First-principles data

Task: estimate the r2SCAN+rVV10 on r2SCAN geometries result for decohesion at a (111) layer of cobalt atoms substituting for rhodium in cubic Rh (Fm-3m) (Co coverage 4.0 atoms nm⁻² or 1 per 4 primitive 1×1 cells, no net cell charge, cleavage through a 2.19 Å interlayer gap) (remark: not checked against measurements; r2SCAN probably overstates the clean faces' magnetism).
Answer: ideal work of separation to form two relaxed surfaces 5.25 J m⁻²